We ran DFT (PBEsol) on the neutral Ag self-interstitial (Ag_i) in Ca3Ag3P2As in P3 (27-atom cell) and found that its largest host-atom relaxation distance is 1.100 Å. When the neutral O self-interstitial (O_i) in alpha-BFO (30-atom cell) is calculated with DFT (PBE), the largest host-atom relaxation distance is 0.870 Å. When a neutral F interstitial (F_i) in 2H graphite (carbon) (36-atom cell) is calculated with rVV10, the largest host-atom relaxation distance is 0.213 Å. We ran DFT (PBE) on a neutral Si monovacancy (V_Si) (site 1 of 2) in GdScSi2 in Amm2 (28-atom cell) and found that its largest host-atom relaxation distance is 0.161 Å. We ran DFT (PBE) on a neutral F interstitial (F_i) in InAlO3 in R32 (40-atom cell) and found that its largest host-atom relaxation distance is 0.782 Å. We ran DFT (PBEsol) on the neutral Si self-interstitial (Si_i) in Si3CSn2 in P3m1 (24-atom cell) and found that its largest host-atom relaxation distance is 1.589 Å. We ran DFT (PBE) on a neutral C interstitial in rock-salt BaTe in Fm-3m (32-atom cell) and found that its largest host-atom relaxation distance is 0.427 Å. When the neutral As self-interstitial (As_i) in In2NAs in R3m (28-atom cell) is calculated with DFT (PBE), the largest host-atom relaxation distance is 1.173 Å. When a neutral Cl monovacancy (V_Cl) (7-fold site) in CsKCl2 in P21/m (32-atom cell) is calculated with DFT (PBEsol), the largest host-atom relaxation distance is 0.144 Å. We ran DFT (PBEsol) on the neutral N self-interstitial (N_i) in In2Ga3AlN6 in Cm (24-atom cell) and found that its largest host-atom relaxation distance is 0.749 Å. When neutral Nb on the Ta site (Nb_Ta) in MgTaNbO6 in P42nm (36-atom cell) is calculated with DFT (PBE) (remark: doubtful: the cells may differ in a second way, such as a distortion that only some of them made, so their differences needn't come from the stated change), the largest host-atom relaxation distance is 0.188 Å. We ran PBE+D3(BJ) on a neutral Li interstitial (Li_i) in selenium disulfide in C2 (24-atom cell) and found that its largest host-atom relaxation distance is 0.613 Å. When a neutral H interstitial (H_i) in NbWS3Se in P3m1 (24-atom cell) is calculated with PBE+D3(BJ), the largest host-atom relaxation distance is 0.038 Å. When neutral Fe on the Sb site (Fe_Sb) in filled skutterudite LaFe4Sb12 (34-atom cell) is calculated with DFT (PBE), the largest host-atom relaxation distance is 0.237 Å. We ran DFT (PBEsol) on the neutral Al self-interstitial (Al_i) in spinel cadmium aluminum selenide (28-atom cell) and found that its largest host-atom relaxation distance is 1.869 Å. When a neutral H interstitial (H_i) in tetragonal strontium dicarbide (24-atom cell) is calculated with DFT (PBE), the largest host-atom relaxation distance is 0.268 Å. When the neutral Bi self-interstitial (Bi_i) in BiSbSeTe2 in Cm (30-atom cell) is calculated with PBE+D3(BJ), the largest host-atom relaxation distance is 3.576 Å. We ran DFT (PBEsol) on a neutral H interstitial (H_i) in ZrWAl6 in C2/m (under +1% of biaxial strain in the (001) plane ({101} on the underlying tetragonal axes), 24-atom cell) and found that its largest host-atom relaxation distance is 0.073 Å. We ran DFT (PBEsol) on the neutral O self-interstitial (O_i) in manganese metavanadate in C2/m (27-atom cell) and found that its largest host-atom relaxation distance is 0.517 Å. When the neutral In self-interstitial (In_i) in indium(III) nitride (36-atom cell) is calculated with DFT (PBEsol), the largest host-atom relaxation distance is 1.011 Å. When a neutral B interstitial in Co2Ni2Si7Ge in Fmm2 (24-atom cell) is calculated with DFT (PBE), the largest host-atom relaxation distance is 0.485 Å. We ran DFT (PBE) on neutral In on the Na site (In_Na) in NaInOS in Pmm2 (32-atom cell) and found that its largest host-atom relaxation distance is 0.075 Å. When a neutral H interstitial in TaWMo2Se8 in P-6m2 (36-atom cell) is calculated with PBE+D3(BJ), the largest host-atom relaxation distance is 0.099 Å. When the neutral N self-interstitial (N_i) in gallium(III) nitride (36-atom cell) is calculated with DFT (PBE), the largest host-atom relaxation distance is 0.658 Å.